When MgIr2Ga2 (P4/mbm) (external pressure of 3 GPa) is calculated with r2SCAN, the unit cell dimension a is 7.193 angstrom, the c-axis lattice parameter is 2.869 angstrom, the density is 12.27 g cm⁻³, the mean NN distance is 2.569 angstrom, the d_min(Mg–first shell) is 2.800 angstrom and the distance from Mg to its farthest first-shell neighbor is 3.052 angstrom. When Rb2AuBi (Cmcm) is calculated with PBEsol (remark: doubtful), the hole conductivity effective mass (directional harmonic mean) is 1.179 m_0. When L12 NbCo3 (Pm-3m) is calculated with WC, the density of electronic states g(E) within roughly 0.2 eV on either side of the Fermi level is 0.981 states/eV per atom and the average band velocity magnitude at EF is 2.620 10⁵ m/s. When CoRhCl6 (R-3) is calculated with rMS-RPBEl, the volume is 21.9 Å³/atom.